{"formula": "N_O defect near the interface between amorphous Al2O3 and the amorphous InGa3Zn2O8 beneath it", "case": "2.5 Å deep in a-InGa3Zn2O8, measured from interface 1", "xc": "r²SCAN", "remark": "one site in one model; the glass itself may hold the carrier; includes a wider rearrangement of the stack; an unsure charge correction; the same calculation in HSE06 missed its lab check", "+5/-1 trap level above the valence band edge of amorphous InGa3Zn2O8 [eV]": 1.27}
{"formula": "N-decorated O vacancy near the interface of amorphous HfO2 on amorphous InGa3Zn2O8", "case": "2.5 Å deep in a-InGa3Zn2O8, measured from interface 1", "xc": "HISS", "remark": "one site in one model; includes a wider rearrangement of the stack; its depth differs with its charge; the same calculation in HSE06 missed its lab check", "+5/+4 trap level above the valence band edge of amorphous InGa3Zn2O8 [eV]": 1.35}